Simulation summary

Q: What does rev-vdW-DF2 give for an ordered monolayer of the sulfonic acid C6H6O3S (R-SO3H → RSO3* + H*, R = phenyl, H* on a surface anion) on adsorbate-free rutile-type SnO2(110) (Γ = 3.11 molecules nm⁻², 2/cell) (remark: this kind of calculation missed its lab check; sensitive to the slab's thickness; such tilts were far too large)?
A: The average cant angle of the tails, measured from the surface normal is 47 degrees.

Q: What does rev-vdW-DF2 give for an ordered monolayer of the phosphonic acid C11H23O3P (R-PO(OH)2 → RPO3H* + H*, R = undec-10-enyl, H* on a surface anion) on bare anatase TiO2(101) (3.45 molecules per nm², 2 per cell) (remark: this kind of calculation missed its lab check; such tilts were far too large)?
A: The average cant angle of the tails, measured from the surface normal is 50.5 degrees.